First-principles data

formula & space group & functional & remark & result \\
\hline
Nb2B3 (010) grown on InGaO3 (10-10) & - & r2SCAN+rVV10 & - & shortest nearest-neighbour distance across the interface 2.24 Å; interfacial dipole shift -0.0107 eV \\
Ba8Zr3Sb4O24 & I4/mmm, No. 139 & r2SCAN & - & magnetization M 0.00 μB per atom \\
BiITe/Cu2WS4 van der Waals heterostructure & - & r2SCAN+rVV10 with HSE06 band edges & this method failed a lab check: barrier for holes & valence band offset of Cu2WS4 with respect to BiITe -0.529 eV \\
Al0.1875Ga0.8125N/Al0.9375Ga0.0625N interface (substrate: Al0.1875Ga0.8125N(0001)) & - & HSE06 + SOC & this method failed a lab check: barrier for holes & valence band offset of Al0.1875Ga0.8125N with respect to Al0.9375Ga0.0625N 0.404 eV \\
Pt (100) on GdInO3 (10-10) & - & r2SCAN+rVV10 with HSE06 band edges & this method failed a lab check: a barrier's change between two metals on one substrate; 4f levels left out & Schottky barrier height for electrons 1.29 eV; Schottky barrier height for holes 2.25 eV \\
Cc Cu2GeS3(010) on F-43m ZnTe(110) & - & r2SCAN+rVV10 with HSE06 band edges & - & valence band offset of Cu2GeS3 with respect to ZnTe -0.158 eV; conduction band offset of Cu2GeS3 with respect to ZnTe -0.962 eV \\
ScAlN2 (010) [wurtzite (10-10)]/HfSe2 (0001) heterojunction & - & r2SCAN+rVV10 with HSE06 band edges & - & valence band offset of ScAlN2 with respect to HfSe2 -0.197 eV; conduction band offset of ScAlN2 with respect to HfSe2 3.01 eV \\
P63/mmc Na3As(0001) on R3m GeTe(11-20) & - & r2SCAN+rVV10 with HSE06 band edges & - & valence band offset of Na3As with respect to GeTe -0.361 eV; conduction band offset of Na3As with respect to GeTe -0.350 eV \\
Fm-3m Rh2P(111) on C2/c GdNbO4(110), fit 3 & - & r2SCAN+rVV10 with HSE06 band edges & this method failed a lab check: a barrier's change between two metals on one substrate; 4f levels left out & Schottky barrier height for electrons 2.27 eV; Schottky barrier height for holes 2.92 eV \\
ScAl3N4 (010) [wurtzite (11-20)] grown on FeSe2 (001) & - & r2SCAN+rVV10 & - & work of separation W_sep 0.901 J/m²; shortest nearest-neighbour distance across the interface 1.87 Å; interfacial dipole shift -0.857 eV \\
C2/m BiS2(10-1) on F-43m CdS(100) & - & r2SCAN+rVV10 with HSE06 band edges & - & valence band offset of BiS2 with respect to CdS 0.327 eV; conduction band offset of BiS2 with respect to CdS -0.357 eV \\
Pd (111) on Na3P (10-10), fit 3 & - & r2SCAN+rVV10 with HSE06 band edges & this method failed a lab check: a barrier's change between two metals on one substrate & Schottky barrier height for electrons -0.0758 eV; Schottky barrier height for holes 1.23 eV \\
Al (111) grown on VRh3 (100), fit 4 & - & r2SCAN+rVV10 & - & work of separation W_sep 4.73 J/m²; shortest nearest-neighbour distance across the interface 2.38 Å; contact potential difference V_CPD -0.673 eV \\
In0.125Al0.875N/Al0.75Ga0.25N interface (substrate: GaN(0001)) & - & HSE06 + SOC & this method failed a lab check: barrier for holes & valence band offset of In0.125Al0.875N with respect to Al0.75Ga0.25N -0.0404 eV \\
YGa2 (0001) grown on Ge2As2Te5 (0001), fit 2 & - & r2SCAN+rVV10 & this method failed a lab check: work of separation & work of separation W_sep 2.32 J/m² \\
RuSb2 (010)/SrF2 (110) heterojunction & - & r2SCAN+rVV10 with HSE06 band edges & - & valence band offset of RuSb2 with respect to SrF2 4.22 eV; conduction band offset of RuSb2 with respect to SrF2 -4.33 eV \\
Rh (110) grown on VRh3 (110), fit 3 & - & r2SCAN+rVV10 & - & work of separation W_sep 6.45 J/m²; shortest nearest-neighbour distance across the interface 2.62 Å; contact potential difference V_CPD 0.237 eV \\
SrS2 (001) grown on PbSe (100) & - & r2SCAN+rVV10 & - & work of separation W_sep 0.649 J/m²; shortest nearest-neighbour distance across the interface 2.28 Å; interfacial dipole shift 2.36 eV \\
Mg3Ga2Se6 & C2, No. 5 & HSE06 & - & theoretical smallest direct gap 2.53 eV; theoretical band gap in the presence of spin-orbit coupling 2.46 eV \\
In0.4375Ga0.5625As/In0.375Al0.5625Ga0.0625As interface (substrate: In0.25Al0.75As(001)) & - & HSE06 + SOC & - & conduction band offset of In0.375Al0.5625Ga0.0625As with respect to In0.4375Ga0.5625As 0.571 eV; valence band offset of In0.4375Ga0.5625As with respect to In0.375Al0.5625Ga0.0625As 0.315 eV; theoretical band gap E_g of In0.4375Ga0.5625As 0.743 eV; theoretical band gap E_g of In0.375Al0.5625Ga0.0625As 1.63 eV \\
NiS (10-11) grown on Ta3N5 (110) & - & r2SCAN+rVV10 & this method failed a lab check: work of separation & work of separation W_sep 0.814 J/m² \\
Rh (110) grown on InGaSb2 (100) [zincblende (110)] & - & r2SCAN+rVV10 & this method failed a lab check: work of separation & work of separation W_sep 3.30 J/m² \\
I4/mcm Zr2Ni(101) on P4/nmm ZrSiSe(001) & - & r2SCAN+rVV10 & - & work of separation W_sep 1.77 J/m²; shortest nearest-neighbour distance across the interface 2.43 Å; contact potential difference V_CPD -1.34 eV \\
F-43m CuBr(110) on I-42d CuInSe2(110) & - & r2SCAN+rVV10 with HSE06 band edges & - & valence band offset of CuBr with respect to CuInSe2 -0.230 eV; conduction band offset of CuBr with respect to CuInSe2 1.22 eV \\